BaPbF6 (R-3m) was studied in HSE06, where its calculated band gap equals 5.32 eV.